| Crystal | System | Method | Remark | Result |
|---|---|---|---|---|
| W(110)-(2×1)-O (0.5 ML, threefold hollow sites) | H2 adsorbed, A = 1.13 nm² per cell | r2SCAN+rVV10 | not checked against measurements | molecular ΔE<sub>ads</sub> (negative for binding) -0.06 eV |
| a-In–Ga–Zn–O with cation ratio In:Ga:Zn = 4:1:1 | In atom (bonded to 6 O; 2.85 Å from the defect) at interstitial H (charge -1; as a hydroxyl; nearest metals In at 2.4 Å, Zn at 2.5 Å, In at 2.5 Å, In at 2.8 Å and In at 2.9 Å) | r2SCAN | not checked against measurements; a learned potential made the glass; metals trap two of the electrons, and in HSE06 such forms are almost never as stable as charge +1; includes a lasting rearrangement of the glass; without the cell's charged background, about 0.2 eV higher per unit of positive charge; with the core hole its sign may differ | In 1s binding energy shift in the initial-state approximation, relative to the In mean in the pristine film 0.00 eV; In 1s BE shift (initial state only, same atom, defective minus pristine) -0.38 eV |